Computed values

* hydroxylated monoclinic HfO2(001), with 7.6 bridging OH per nm², Cl atom (bonded to Si, and to Hf of the surface; accepting an H bond from O; one of 2 alike) of intact adsorbed SiCl4, coverage 0.95 per nm²: r²SCAN ΔSCF on r²SCAN+rVV10 geometries (remark: not checked against measurements) Cl 2p3/2 core-level shift (CLS) from the line of Cl bound to Si in gas-phase SiCl4 -2.78 eV, Cl 2p3/2 binding-energy shift excluding final-state relaxation, relative to Cl bound to Si in gaseous SiCl4 -1.16 eV, final-state relaxation contribution to the Cl 2p3/2 chemical shift from chlorine bonded to silicon in the free SiCl4 molecule -1.62 eV